DFT results

Calculations on a (010)-oriented film of LaIrAl (about 8 Å thick (on the ordered crystal's own axes), with Sb for the outermost Al) with vdW-DF-cx yield a vacuum work function of 3.15 eV.

With WC, we obtain for the (110) surface of PdNiSb in F-43m (6.2 Å film) a vacuum work function of 4.63 eV.

With rMS-RPBEl, we obtain for the Hf2PdH2 (1 0 1) surface in No. 139 (9.2 Å film) a vacuum work function of 3.44 eV.

With r2SCAN, we obtain for the La2AuGe (1 1 0) surface in No. 123 (5.1 Å film) a vacuum work function of 3.00 eV.

Calculations on the (100) surface of RuNbO4 in P-421m (9.6 Å film) with PBEsol yield a vacuum work function of 6.16 eV.

With PBEsol, we obtain for the Heusler TiPd2Sn (1 1 0) surface (4.5 Å film) a vacuum work function of 4.44 eV.

Calculations on the TiCoNi4Al4 (0 1 0) surface in No. 8 (8.1 Å film) with PBEsol yield a vacuum work function of 4.73 eV.

Calculations on the La2NiSb (0 1 0) surface in No. 62 (4.5 Å film) with PBEsol yield a vacuum work function of 2.91 eV.